First-principles data

At the r2SCAN+rVV10 level, a (0001)-cut slab of B4 (wurtzite, P63mc) AlN with 2 cationic layers and vacuum on both sides (bare, faces named by its polarization as cut) (remark: not checked against measurements; the film left that phase as it relaxed, and what it became depends on the search) shows an average bond length of 4-fold coordinated N at the negative polar surface of 1.88 Å and a mean Bader charge on N atoms coordinated to 4 cations on the negatively poled surface of -2.41 e.
At the r2SCAN+rVV10 level, a 4-atom W cluster on α-cristobalite SiO2(101) with 4.9 Si-CH3 per nm² (lowest form found, unreacted with the surface) (remark: this method missed its lab check) shows a formation energy per atom relative to the bulk metal of 4.69 eV, a binding energy per atom relative to free atoms (positive = bound) of 3.66 eV and a dissociation energy into adsorbed 2-atom and 2-atom clusters of 5.66 eV.
At the ωB97M-V//ωB97X-D3(BJ) level, gaseous Nb(OH) (name: hydroxoniobium) (remark: not checked against measurements) shows a vertical ionization potential of 6.72 eV, a first adiabatic ionization energy of 6.47 eV, a vertical electron affinity (VEA) of 0.70 eV, an AEA of 0.74 eV and a vertical electron detachment energy of the anion of 0.76 eV.
At the ωB97M-V//ωB97X-D3(BJ) level, gaseous ZrF3 shows a 2S+1 (ground state) of 2.